crystal  space group  functional  magnetization M [μ_B/atom]
YIn₇O₁₂  R3̄  r2SCAN  0.00
LiBiMgO₄  P4₁22  r2SCAN+rVV10  0.00